Simulation summary

| crystal | space group | case | functional | remark | result |
|---|---|---|---|---|---|
| trigonal BaSrAg2Zn2 | P-3m1, No. 164 | - | DFT (LDA) | doubtful | density of states within about 0.2 eV of the Fermi energy 0.607 states/eV per atom |
| orthorhombic TaW3Nb2 | Cmm2, No. 35 | lattice parameters set to TaW3Mo2 values | DFT-PBEsol | - | density of states within about 0.2 eV of the Fermi energy 0.619 states/eV per atom; free-carrier plasma energy averaged over all directions 7.094 eV; directionally averaged resistivity–mean free path product 7.487 10⁻¹⁶ Ω m² |
| tetragonal ScNb4Cu | P4/mmm, No. 123 | lattice parameters set to ScZr4Cu values | r2SCAN+SOC | - | density of states within about 0.2 eV of the Fermi energy 1.551 states/eV per atom |
| VSb4 | C2/c | - | rMS-RPBEl | - | density of states within about 0.2 eV of the Fermi energy 0.489 states/eV per atom; spin polarisation in the vicinity of the Fermi level 16.08 %; maximum site-projected spin moment 1.503 μB |